DFT results

OH-terminated SiO2(101) (α-cristobalite, single silanols, 4.9 OH nm⁻²), etch step (*NH)(*O)2SiF + HCl(g) → (*NH)(*O)SiClF + *OH (HCl breaking the Si-O back bond; NH in place of one of the site's O neighbours), 1.63 nm² cell / transition-state theory on r2SCAN+rVV10 (remark: this method missed its lab check on barriers) / log10 of the rate of crossing the barrier in s⁻¹ (from the gas at 1 Torr, per free site, 25 °C): -18.9 / log10 of the rate of crossing the barrier in s⁻¹ (from the gas at 1 Torr, per free site, 250 °C): -9.8 / log10 of the rate of crossing the barrier in s⁻¹ (from the gas at 1 Torr, per free site, 600 °C): -4.8 / log10 of the rate constant of crossing the barrier in s⁻¹ (from the adsorbed state, 25 °C): -14.4 / log10 of the rate constant of crossing the barrier in s⁻¹ (from the adsorbed state, 250 °C): -3.0 / log10 of the rate constant of crossing the barrier in s⁻¹ (from the adsorbed state, 600 °C): 3.0
(10-14) facet of CoCl2, ligand transfer Cl* + CF3COOH → CF3COO* + HCl, which hands CF3COO to a top Co atom (originally bonded to 5 Cl), 1.49 nm² cell / transition-state theory on RPBE//r2SCAN+rVV10 (remark: r2SCAN+rVV10 missed its lab check on barriers; a lower path may exist) / log10 of the rate of crossing the barrier in s⁻¹ (from the gas at 1 Torr, per free site, 150 °C): -10.4 / log10 of the rate of crossing the barrier in s⁻¹ (from the gas at 1 Torr, per free site, 250 °C): -8.5 / log10 of the rate of crossing the barrier in s⁻¹ (from the gas at 1 Torr, per free site, 350 °C): -7.1 / log10 of the rate constant of crossing the barrier in s⁻¹ (from the adsorbed state, 150 °C): 1.2